At the PBE level, a neutral Se vacancy in Sc2O2Se (I4/mmm) (45-atom cell) shows an average displacement of first-nearest-neighbor atoms away from the defect site of -0.094 angstrom and a displacement d_max of the most displaced host atom of 0.537 angstrom.

According to PBEsol, Mo_Be⁰ (site 1 of 2) in hexagonal Laves phase Be₂Mo (periodic cell with 36 atoms) (remark: doubtful: the result may have an error that comes from the set-up or the analysis) has an average displacement of first-nearest-neighbor atoms away from the defect site of 0.123 angstrom.

According to PBE, Zr_Hf⁰ in HfZr₃N₄ (I4/mmm) (periodic cell with 32 atoms) has an average displacement of first-nearest-neighbor atoms away from the defect site of 0.038 angstrom and a displacement d_max of the most displaced host atom of 0.040 angstrom.

According to PBEsol, V_Se⁰ in rhombohedral GeSe (periodic cell with 32 atoms) has an average displacement of first-nearest-neighbor atoms away from the defect site of -0.199 angstrom and a displacement d_max of the most displaced host atom of 0.818 angstrom.

At the PBEsol level, Ge_Si⁰ (site 3 of 4) in SiGe (P3m1) (periodic cell with 32 atoms) shows an average displacement of first-nearest-neighbor atoms away from the defect site of 0.034 angstrom and a displacement d_max of the most displaced host atom of 0.042 angstrom.

At the PBEsol level, a neutral Ti vacancy (site 2 of 2) in HfTi2GeO8 (Pmmm) (36-atom cell) shows an average displacement of first-nearest-neighbor atoms away from the defect site of 0.166 angstrom and a displacement d_max of the most displaced host atom of 0.231 angstrom.

According to PBE, a neutral K-on-Rb antisite in RbKH2 (R-3m) (28-atom cell) has an average displacement of first-nearest-neighbor atoms away from the defect site of -0.074 angstrom and a displacement d_max of the most displaced host atom of 0.074 angstrom.

At the PBE level, Te_Pt⁰ in PtSeTe (P3m1) (periodic cell with 27 atoms) shows an average displacement of first-nearest-neighbor atoms away from the defect site of 0.238 angstrom and a displacement d_max of the most displaced host atom of 0.366 angstrom.

According to PBE, Al_Sn⁰ in Ti₄Mo₂AlSn (R-3m) (periodic cell with 32 atoms) has an average displacement of first-nearest-neighbor atoms away from the defect site of -0.055 angstrom and a displacement d_max of the most displaced host atom of 0.057 angstrom.

At the PBE level, V_Al⁰ in La₂CrAlO₆ (R-3) (periodic cell with 40 atoms) shows an average displacement of first-nearest-neighbor atoms away from the defect site of 0.173 angstrom and a displacement d_max of the most displaced host atom of 0.189 angstrom.

At the PBE level, a neutral P vacancy (site 2 of 4) in In4GaP4As (Cm) (30-atom cell) shows an average displacement of first-nearest-neighbor atoms away from the defect site of -0.251 angstrom and a displacement d_max of the most displaced host atom of 0.556 angstrom.

According to PBE+D3(BJ), Se_Zr⁰ in ZrSSe (P6₃mc) (periodic cell with 24 atoms) has an average displacement of first-nearest-neighbor atoms away from the defect site of 0.079 angstrom and a displacement d_max of the most displaced host atom of 0.205 angstrom.

According to PBEsol, V_O⁰ (3-fold site) in monoclinic ZrO₂ (periodic cell with 24 atoms) has an average displacement of first-nearest-neighbor atoms away from the defect site of 0.003 angstrom and a displacement d_max of the most displaced host atom of 0.084 angstrom.

According to PBEsol, a neutral Al-on-Y antisite (site 2 of 2) in Y2ScAlN4 (P2/m) (32-atom cell) has an average displacement of first-nearest-neighbor atoms away from the defect site of -0.136 angstrom and a displacement d_max of the most displaced host atom of 0.169 angstrom.

According to r2SCAN, V_Te⁰ (next to 4 Hg) in HgCdSTe (P-4m2) (periodic cell with 32 atoms) has an average displacement of first-nearest-neighbor atoms away from the defect site of -0.406 angstrom and a displacement d_max of the most displaced host atom of 2.837 angstrom.

At the PBEsol level, V_O⁰ (site 2 of 3) in ZrTi₃O₈ (Cmmm) (periodic cell with 24 atoms) shows an average displacement of first-nearest-neighbor atoms away from the defect site of 0.378 angstrom and a displacement d_max of the most displaced host atom of 0.438 angstrom.

According to PBE, V_Zn⁰ in ZnCd₃O₄ (P-43m) (periodic cell with 32 atoms) has an average displacement of first-nearest-neighbor atoms away from the defect site of 0.492 angstrom and a displacement d_max of the most displaced host atom of 0.492 angstrom.

According to PBEsol, Si_C⁰ in Si₂CGe (P-4m2) (periodic cell with 32 atoms) has an average displacement of first-nearest-neighbor atoms away from the defect site of 0.343 angstrom and a displacement d_max of the most displaced host atom of 0.344 angstrom.

At the PBE level, Zr_Pb⁰ (site 2 of 2) in Pb₃ZrTi₂O₉ (Pmm2) (periodic cell with 30 atoms) shows an average displacement of first-nearest-neighbor atoms away from the defect site of -0.142 angstrom and a displacement d_max of the most displaced host atom of 0.681 angstrom.

According to PBE, Li_Sn⁰ in Li₄Mg₂PbSn (R-3m) (periodic cell with 32 atoms) has an average displacement of first-nearest-neighbor atoms away from the defect site of 0.036 angstrom and a displacement d_max of the most displaced host atom of 0.038 angstrom.

According to PBE, a neutral Cd vacancy (next to 1 S and 3 Se) in Cd2HgS2Se (P3m1) (24-atom cell) has an average displacement of first-nearest-neighbor atoms away from the defect site of -0.164 angstrom and a displacement d_max of the most displaced host atom of 0.167 angstrom.

According to r²SCAN+D3(BJ), V_Te⁰ in Mo₂Se₃Te (P3m1) (periodic cell with 24 atoms) has an average displacement of first-nearest-neighbor atoms away from the defect site of -0.077 angstrom and a displacement d_max of the most displaced host atom of 0.097 angstrom.

At the PBEsol level, V_P⁰ (next to 6 Y) in Y₃TlP₄ (Pm-3m) (periodic cell with 32 atoms) shows an average displacement of first-nearest-neighbor atoms away from the defect site of 0.081 angstrom and a displacement d_max of the most displaced host atom of 0.081 angstrom.

At the PBEsol level, V_Cu⁰ in CuO (P4₂/mmc) (periodic cell with 32 atoms) shows an average displacement of first-nearest-neighbor atoms away from the defect site of 0.178 angstrom and a displacement d_max of the most displaced host atom of 0.182 angstrom.